Computed values

1. hafnium zirconium niobium nitride HfZr2NbN4 [R3m, no. 160], (11-20) slab, 6.4-Å-thick slab: DFT (r2SCAN) average DOS within approximately ±0.2 eV of the Fermi level 0.486 states/eV per atom
2. silver copper tin selenide Ag2CuSnSe4 [I-42m, no. 121], neutral silver on the tin site, supercell size: 32 atoms: DFT-PBEsol average DOS within approximately ±0.4 eV of the Fermi level 0.535 states/eV per atom
3. Po6Bi2As4Se3 [C2/m, no. 12]: PET-MAD-S 1.6+D3(BJ) (machine-learned potential) bulk modulus K 24 GPa
4. ordered Ta0.5Nb0.5C [R-3m, no. 166]: WC average DOS within approximately ±0.4 eV of the Fermi level 0.352 states/eV per atom
5. cobalt gallium germanide Co3Ga2Ge2 [Immm, no. 71], (100) slab, 3.9-Å-thick slab: DFT (r2SCAN) calculated band gap 0.00 eV
6. calcium osmium indium oxide Ca2OsInO6 [P2_1/c, no. 14], neutral calcium on the indium site, 40-atom supercell, referenced to the pure elements: SevenNet-l3i5 (machine-learned potential) (remark: not the ground state) formation energy E_f -3.27 eV
7. ordered IrSbSe0.75S0.25 [R3, no. 146]: PET-OMAD-S (machine-learned potential) E_form -0.48 eV atom⁻¹
8. ordered In0.4Al0.6P (11-20) [R3m, no. 160], 8.0-Å-thick slab: DFT-PBEsol mean nearest-neighbour distance 2.390 angstrom, film thickness (nucleus to nucleus) 6.868 angstrom, minimum distance between any two atoms 2.319 angstrom